First-principles data

r²SCAN run on C14 ScFe2 in P63/mmc finished: formation energy from the elements = -0.1 eV/atom
AFQMC on cohesion (against r2SCAN) run on CaAgPO4 in Cmcm finished: AFQMC correction to the cohesive energy = -0.05 eV/atom
the RPA on the spins' coupling (on r2SCAN+U's orbitals) run on Cd2MnTe3 in P3m1 finished: energy of antiparallel relative to parallel spins in the random phase approximation = -17 meV per magnetic atom, RPA cation–anion–cation exchange constant = -4.2 meV
r2SCAN+U run on V2TiO4 in Cmmm, orthorhombic finished: volume = 11 Å³ per atom
r²SCAN run on pyrochlore cadmium niobate finished: net spin moment = 0.0 μB per atom
HSE06 run on CoTeO4 in P21/c, monoclinic finished: net spin moment = 0.0 μB per atom
r²SCAN run on ZrHf2B6 in P6/mmm, hexagonal finished: formation energy from the elements = -1.1 eV/atom
HSE06 run on V4CaO6 in Cmcm, orthorhombic finished: computed energy gap = 1.2 eV
r²SCAN run on ZrFe5Si3 in P4/mmm, (001) surface finished: work function φ = 3.5 eV
r²SCAN run on (0001) Ni2Sr3H9 surface in P-3m1, trigonal finished: work function φ = 1.5 eV
r²SCAN run on TiSc2N3 in I4/mmm, tetragonal finished: shear modulus = 184 GPa, Young modulus = 437 GPa
HSE06 run on CuMnTeO6 in Pc finished: computed minimum direct band gap = 1.53 eV
r²SCAN run on NbAu in P4/nmm (remark: the magnetic order is undecided) finished: largest atom-resolved magnetic moment = 0.40 Bohr magnetons, spontaneous magnetization = 0.00 T, magnitude of the spin polarisation of the Fermi-level density of states = 0.00 %, min(E_non-FM) − EFM = -3 meV per magnetic atom
vdW-DF-cx run on Sn2ZnCdSb4 in I-4, tetragonal finished: computed energy gap = 0.0 eV
r²SCAN run on Pb3HgZr5 in P63/mcm, hexagonal finished: formation energy from the elements = -0.4 eV/atom
r²SCAN run on InCu4Ca in F-43m, cubic finished: bulk modulus B = 98 GPa